Computed values

formula	case	functional	remark	reaction energy for separately adsorbed reactants and products [eV]
*Ir(CH2CHCH2)(CO)3 → *Ir(CH2CHCH)(CO)3 + *H over Ir(111)	-	rev-vdW-DF2	this method puts whole depositions too far uphill; a bond is so stretched that an adsorbate may be little more than its pieces; a ligand is bound by another atom than usual	0.03
reaction Rh(acac)(cod)* + H* → Rh(cod)* + Hacac* on Rh(100)	Hacac: acetylacetone (enol), acac: acetylacetonate, cod: 1,5-cyclooctadiene	optB88-vdW//rev-vdW-DF2	this method puts whole depositions too far uphill	-0.33
conversion of adsorbed HCHO to adsorbed CH2 plus adsorbed oxygen on Ru(0001) covered beforehand by 1.3 COD per nm²	1.59 nm² cell, cod: 1,5-cyclooctadiene	r²SCAN+rVV10//rev-vdW-DF2	not checked against measurements	-1.17
the reaction CH3CHCHC* → CH2CHCHC* + H* on Si-terminated HfSi(210) (axes b < c < a)	-	rev-vdW-DF2	not checked against measurements	0.27
reaction AlH(CH3)2* → Al(CH3)2* + H* on Al-terminated RuAl(100) precovered with 2.5 Me-amd per nm²	1.61 nm² cell, Me-amd: N,N'-dimethylacetamidinate	optB88-vdW//rev-vdW-DF2	this method puts whole depositions too far uphill	0.59
transfer of a single fluorine atom from adsorbed Al(CH3CH(CH2)CH3)F2 to the aluminum-terminated Ni2Al3(10-11) surface leaving adsorbed Al(CH3CH(CH2)CH3)F	-	RPBE//rev-vdW-DF2	this method puts whole depositions too far uphill	0.36